{"formula": "Hf6GaSb2", "sg": "P-62m, hexagonal", "xc": "DFT (PBEsol)", "lowest ω_opt(Γ) (< 0 if imaginary) [cm⁻¹]": 83.89}
{"formula": "Ti4GaSiC2", "sg": "P-6m2, hexagonal", "case": "point defect Ga_Ti^× (site 2 of 2), 32-atom cell", "xc": "r2SCAN meta-GGA", "DOS near E_F (about ±0.4 eV) [states/eV per atom]": 0.343}
{"formula": "Co4NiPtAl6", "sg": "C2/m", "xc": "PET-OMat-S (machine-learned potential)", "K_0 [GPa]": 165}
{"formula": "CaBiS2Br", "sg": "C2/m", "case": "(010) surface, 4.0 Å film", "xc": "r2SCAN+D3(BJ)+SOC", "remark": "doubtful: it includes the strain energy of another functional's geometry", "surface energy γ [J/m^2]": 0.42}
{"formula": "Fe3Pd3PtNi2", "sg": "Cm, monoclinic", "xc": "r2SCAN meta-GGA", "DOS near E_F (about ±0.4 eV) [states/eV per atom]": 0.687, "DOS spin polarization near E_F [%]": -64.23, "maximum atom-resolved spin moment [μB]": 3.353, "formation energy referenced to the C2/m phases of Fe3Pt4Ni2 and Fe3Pd4Ni2 [meV atom⁻¹]": -0.324}
{"formula": "Mn2Fe2CoPd2Ni", "sg": "Fmmm, orthorhombic", "xc": "DFT (PBEsol)", "DOS near E_F (about ±0.4 eV) [states/eV per atom]": 1.159, "DOS spin polarization near E_F [%]": -28.43, "Voigt–Reuss–Hill shear modulus [GPa]": 60.02, "E_VRH [GPa]": 159.3, "maximum atom-resolved spin moment [μB]": 3.293, "Hill-averaged Poisson ratio": 0.327}
{"formula": "Sr5Ga5Bi", "sg": "P-6m2, hexagonal", "case": "point defect V_Sr^× (5-fold site), 33-atom cell, from the pure elements", "xc": "PET-MAD-S 1.6 (machine-learned potential)", "energy of formation [eV]": 1.60}
{"formula": "CaIn2Bi", "sg": "P4/mmm", "case": "neutral Ca vacancy, 32-atom cell", "xc": "DFT (PBEsol)", "remark": "doubtful", "DOS near E_F (about ±0.4 eV) [states/eV per atom]": 0.468}
{"formula": "Zr2S3", "sg": "P-31c", "case": "neutral Xe interstitial, 40-atom cell", "xc": "optPBE-vdW", "DOS near E_F (about ±0.4 eV) [states/eV per atom]": 0.526}
{"formula": "Zr6ZnBiSb", "sg": "P-6", "xc": "PET-OMAD-S (machine-learned potential)", "cell volume per atom [Å3/atom]": 21.7}
{"formula": "CoPt2Al4(0001) surface", "sg": "R-3m, rhombohedral", "case": "20.3 Å film", "xc": "r2SCAN+SOC", "remark": "doubtful", "work function [eV]": 4.28}
{"formula": "KLiCu2Br4(0 0 1) surface", "sg": "I222, orthorhombic", "case": "4.2 Å film", "xc": "PBEsol+D3(BJ)", "E_vac − E_CBM [eV]": 2.71}